Simulation summary

We ran r2SCAN on InGa3N4 in Amm2 (-1% biaxial strain in the (001) plane) and found that its energy relative to the unstrained cell is 1.908 meV/atom and its mean in-plane stress, positive in tension is -2.375 GPa. We ran MACE-MPA-0 (machine-learned potential) on GaSbSn in P-3m1 (-1.5% uniaxial strain along [1-100]) and found that its energy relative to the unstrained cell is 0.973 meV/atom and its uniaxial stress, positive in tension is -0.643 GPa.